CaWO$_{4}$(001) (I4$_{1}$/a) on a Li$_{3}$P(0001) (P6$_{3}$/mmc) substrate by r2SCAN+rVV10 => work of separation 0.663 J/m², shortest distance across 1.88 Å, interface dipole 0.471 eV
B2 Be1 Ir5 Mg2 in P4/mbm by r2SCAN => formation energy -0.56 eV per atom
ThGe(100) (Fm$\bar{3}$m) on a CdZnTe$_{2}$(100) (P$\bar{4}$m2) [zincblende (110)] substrate by r2SCAN+rVV10 (remark: this method failed a lab check: work of separation) => work of separation 0.993 J/m²
Ba$_{3}$Nb$_{2}$O$_{8}$(0001) (R$\bar{3}$m)/InS(101) (Pnnm) by r2SCAN+rVV10 with HSE06 band edges => valence offset (film less substrate) -2.72 eV, conduction offset (film less substrate) 1.58 eV
Si$_{3}$Ge(110) (P$\bar{4}$m2) [diamond structure (100)]/BaTiO$_{3}$(100) (P4mm) by r2SCAN+rVV10 with HSE06 band edges => valence offset (film less substrate) 2.67 eV, conduction offset (film less substrate) 0.214 eV
Rh(100)/ZrSe$_{2}$ monolayer by r2SCAN+rVV10 with HSE06 band edges (remark: this method failed a lab check: a barrier's change between two contacts, against spectra) => electron barrier 0.385 eV, hole barrier 0.658 eV
In$_{0.4375}$Ga$_{0.5625}$P$_{0.4375}$Sb$_{0.5625}$/In$_{0.25}$Ga$_{0.75}$P$_{0.375}$Sb$_{0.625}$ heterostructure on a (110) InAs$_{0.4375}$P$_{0.5625}$ substrate by HSE06 + SOC => electron barrier from the first layer into the second -0.0181 eV, hole barrier from the first layer into the second -0.0772 eV, computed first layer's gap 0.654 eV, computed second layer's gap 0.558 eV
Pmc21 AlInN2(100) [wurtzite (11-20)] on Pnma Sb2Se3(100) by r2SCAN+rVV10 with HSE06 band edges => valence offset (film less substrate) -0.982 eV, conduction offset (film less substrate) 0.192 eV
I4/mmm Ba2ZnN2(001) on Fm-3m SrS(100) by r2SCAN+rVV10 with HSE06 band edges => valence offset (film less substrate) 0.824 eV, conduction offset (film less substrate) -1.41 eV
ZnO$_{2}$H$_{2}$(010) (P2$_{1}$2$_{1}$2$_{1}$) on a HfS$_{2}$(0001) (P$\bar{3}$m1) substrate by r2SCAN+rVV10 => work of separation 0.308 J/m², shortest distance across 2.63 Å, interface dipole 0.735 eV
Tb3Al in Pm-3m by r2SCAN (remark: 4f moments left out; the magnetic order is undecided) => magnetic moment 0.18 μB per atom
Nb1 O4 Ta1 in I4$_{1}$ by r2SCAN => formation energy -2.83 eV per atom